Calculated properties

Crystal & System & Functional & Remark & Result \\
\hline
solid In(C13H25N2)(C4H9)2 (C13H25N2 has SMILES CC(=CC(C)=NC(C)(C)C)[N-]C(C)(C)C, C4H9 has SMILES [CH2-]C(C)C) & molecular crystal, SG P21/c, 4 f.u./primitive cell, hypothetical packing modeled on the Al analog & rev-vdW-DF2 & this method missed its lab check on differences between like compounds; this functional's sublimation energies depend on the pseudopotentials & energy of sublimation in the static-lattice approximation 136.3 kJ mol⁻¹; heat of sublimation at 298 K (approximated as static energy − 2RT) 131.4 kJ mol⁻¹; crystal dissociation energy into unrelaxed monomers 141.4 kJ mol⁻¹; intramolecular energy change on going from the crystal conformation to the relaxed gas-phase conformation -5.1 kJ mol⁻¹ \\
direct conversion of solid Dy(C5H5)2Cl into Dy(C5H5)2Cl vapor & chain structure, space group P212121, 4 formula units per primitive cell & rev-vdW-DF2 & this method missed its lab check on differences between like compounds; this functional's sublimation energies depend on the pseudopotentials & energy of sublimation in the static-lattice approximation 180.6 kJ mol⁻¹; Δ_subH at 298 K 174.0 kJ mol⁻¹ \\
solid BiGa(tBu)3(Et)3 & P21/c phase, molecular solid, 4 formula units in each primitive cell & r2SCAN-D4//rev-vdW-DF2 & the same calculation in rev-vdW-DF2 missed its lab check on differences between like compounds & energy of sublimation in the static-lattice approximation 111.6 kJ mol⁻¹; heat of sublimation at 298 K (approximated as static energy − 2RT) 106.6 kJ mol⁻¹; D4 term of the sublimation energy excluding zero-point and thermal effects 78.3 kJ mol⁻¹ \\
solid Ga(C5H15N2Si)3 (C5H15N2Si has SMILES CN(C)[N-][Si](C)(C)C) & molecular crystal, SG P-1, 4 f.u./primitive cell, hypothetical packing modeled on the In analog & PBE0-D4//rev-vdW-DF2 & the same calculation in rev-vdW-DF2 missed its lab check on differences between like compounds & energy of sublimation in the static-lattice approximation 111.1 kJ mol⁻¹; heat of sublimation at 298 K (approximated as static energy − 2RT) 106.2 kJ mol⁻¹; D4 term of the sublimation energy excluding zero-point and thermal effects 130.7 kJ mol⁻¹ \\
solid Ce(dmap)4 & P6122 molecular crystal, primitive cell of 6 formula units & r2SCAN-D4//rev-vdW-DF2 & the same calculation in rev-vdW-DF2 missed its lab check on differences between like compounds & energy of sublimation in the static-lattice approximation 115.8 kJ mol⁻¹; heat of sublimation at 298 K (approximated as static energy − 2RT) 110.8 kJ mol⁻¹; D4 term of the sublimation energy excluding zero-point and thermal effects 85.4 kJ mol⁻¹ \\
sublimation 1/2 Ga2(CH2SiMe3)4(dmae)2(s) → GaC12H32NOSi2(g) (CH2SiMe3 has SMILES C[Si](C)(C)[CH2-]) & molecular crystal, SG C2/c, 2 f.u./primitive cell, hypothetical packing modeled on the In analog & rev-vdW-DF2 & this method missed its lab check on differences between like compounds; this functional's sublimation energies depend on the pseudopotentials & energy of sublimation in the static-lattice approximation 125.6 kJ mol⁻¹; heat of sublimation at 298 K (approximated as static energy − 2RT) 120.7 kJ mol⁻¹ \\
solid AlCe(OtBu)7 & molecular crystal, space group R3, 1 formula unit per primitive cell & rev-vdW-DF2 & this method missed its lab check on differences between like compounds; this functional's sublimation energies depend on the pseudopotentials & energy of sublimation in the static-lattice approximation 154.0 kJ mol⁻¹; Δ_subH at 298 K 151.6 kJ mol⁻¹; crystal dissociation energy into unrelaxed monomers 158.7 kJ mol⁻¹; intramolecular energy change on going from the crystal conformation to the relaxed gas-phase conformation -4.7 kJ mol⁻¹ \\
solid PbZn(hfac)4 & P21/c molecular crystal, primitive cell of 8 formula units, disorder represented by an ordered model & r2SCAN+rVV10//rev-vdW-DF2 & the same calculation in rev-vdW-DF2 missed its lab check on differences between like compounds; the crystal wasn't fully relaxed & energy of sublimation in the static-lattice approximation 217.6 kJ mol⁻¹; heat of sublimation at 298 K (approximated as static energy − 2RT) 212.7 kJ mol⁻¹ \\
solid Fe(C15H23Si2)2 (C15H23Si2 has SMILES C[Si](C)(C)c1cc([Si](C)(C)C)[c-]2ccccc12) & P21/c phase, molecular solid, 4 formula units in each primitive cell & r2SCAN-D4//rev-vdW-DF2 & the same calculation in rev-vdW-DF2 missed its lab check on differences between like compounds & energy of sublimation in the static-lattice approximation 133.5 kJ mol⁻¹; heat of sublimation at 298 K (approximated as static energy − 2RT) 128.6 kJ mol⁻¹; D4 term of the sublimation energy excluding zero-point and thermal effects 102.2 kJ mol⁻¹ \\
solid Lu(C12H22NO2)3 (C12H22NO2 has SMILES CCC(C=C([O-])C(C)(C)C)=NCCOC) & molecular crystal, SG P21/c, 4 f.u./primitive cell, hypothetical packing modeled on the Er analog & r2SCAN+rVV10//rev-vdW-DF2 & the same calculation in rev-vdW-DF2 missed its lab check on differences between like compounds & energy of sublimation in the static-lattice approximation 200.4 kJ mol⁻¹; heat of sublimation at 298 K (approximated as static energy − 2RT) 195.5 kJ mol⁻¹ \\
the sublimation 1/2 In2(C4H7O3)2(Me)4(s) → InC6H13O3(g) (C4H7O3 has SMILES COC(=O)C(C)[O-]) & molecular crystal, space group P1, 1 formula unit per primitive cell & rev-vdW-DF2 & this method missed its lab check on differences between like compounds; this functional's sublimation energies depend on the pseudopotentials & energy of sublimation in the static-lattice approximation 130.9 kJ mol⁻¹; Δ_subH at 298 K 125.1 kJ mol⁻¹ \\
solid Sc(C9H15O2)3 (C9H15O2 has SMILES CCCCC(C(C)=O)=C(C)[O-]) & molecular crystal, SG P-1, 2 f.u./primitive cell, hypothetical packing modeled on the Co analog & r2SCAN-D4//rev-vdW-DF2 & the same calculation in rev-vdW-DF2 missed its lab check on differences between like compounds & energy of sublimation in the static-lattice approximation 175.3 kJ mol⁻¹; heat of sublimation at 298 K (approximated as static energy − 2RT) 170.4 kJ mol⁻¹; D4 term of the sublimation energy excluding zero-point and thermal effects 113.2 kJ mol⁻¹ \\
solid Gd(C13H32N3Si2)(hmds)2 (C13H32N3Si2 has SMILES CC(C)N=C([N-]C(C)C)N([Si](C)(C)C)[Si](C)(C)C) & molecular crystal, space group P21/c, 4 formula units per primitive cell, hypothetical packing copied from the Ce analogue & rev-vdW-DF2 & this method missed its lab check on differences between like compounds; this functional's sublimation energies depend on the pseudopotentials & energy of sublimation in the static-lattice approximation 164.1 kJ mol⁻¹; heat of sublimation at 298 K (approximated as static energy − 2RT) 159.1 kJ mol⁻¹; crystal dissociation energy into unrelaxed monomers 180.1 kJ mol⁻¹; intramolecular energy change on going from the crystal conformation to the relaxed gas-phase conformation -16.0 kJ mol⁻¹ \\
solid Fe(C7H9O2)3 (C7H9O2 has SMILES CC(=O)C1=C([O-])CCC1) & molecular crystal, SG P21/c, 4 f.u./primitive cell, hypothetical packing modeled on the Al analog & PBE0-D4//rev-vdW-DF2 & the same calculation in rev-vdW-DF2 missed its lab check on differences between like compounds & energy of sublimation in the static-lattice approximation 169.8 kJ mol⁻¹; heat of sublimation at 298 K (approximated as static energy − 2RT) 164.8 kJ mol⁻¹; D4 term of the sublimation energy excluding zero-point and thermal effects 170.4 kJ mol⁻¹ \\
sublimation In2(C8H15N2)2(Me)4(s) → In2(C8H15N2)2(Me)4(g) (C8H15N2 has SMILES CC(C)(C)N=C1CCC[N-]1) & molecular crystal, SG P21/c, 4 f.u./primitive cell, hypothetical packing modeled on the Al analog & r2SCAN+rVV10//rev-vdW-DF2 & the same calculation in rev-vdW-DF2 missed its lab check on differences between like compounds; the real compound may be bridged, and far less volatile & energy of sublimation in the static-lattice approximation 147.8 kJ mol⁻¹; heat of sublimation at 298 K (approximated as static energy − 2RT) 142.9 kJ mol⁻¹ \\
solid Fe(C8H18N)2 (C8H18N has SMILES CC(C)(C)[N-]C(C)(C)C) & molecular crystal, space group P212121, 4 formula units per primitive cell & r2SCAN+rVV10//rev-vdW-DF2 & the same calculation in rev-vdW-DF2 missed its lab check on differences between like compounds & energy of sublimation in the static-lattice approximation 118.3 kJ mol⁻¹; heat of sublimation at 298 K (approximated as static energy − 2RT) 113.3 kJ mol⁻¹ \\